Simulation summary

Formula  Space group  Case  Functional  Result
MgCaZn3O5  Imm2  -  HSE  calculated smallest direct gap 3.136 eV; hole mass (harmonic mean over directions) 2.147 m_e
HfSn2GeO8  Cmmm  -  HSE  calculated smallest direct gap 3.659 eV
ordered Hf0.8Zr0.2SSe  P3m1  -  HSE06+D3(BJ)  calculated smallest direct gap 1.650 eV; hole mass (harmonic mean over directions) 0.277 m_e
ordered Si0.5Sn0.5  Imm2  -4.5% uniaxial strain parallel to [001]  HSE  calculated smallest direct gap 0.197 eV
Ag2CdO4  I41/a  -  HSE  calculated smallest direct gap 2.162 eV
ThLi2Cs2O4  C2/m  fixed Rb2Li2ThO4 cell  r2SCAN0  calculated smallest direct gap 5.118 eV
Ca4O3  P-43m  -  TPSS  calculated smallest direct gap 1.058 eV
CdGaSbS  R3m  -2.4% biaxial strain in the (11-20) plane, other dimensions held  HSE  calculated smallest direct gap 0.959 eV; energy relative to the unstrained cell 14.66 meV/atom; mean in-plane stress, positive in tension -3.522 GPa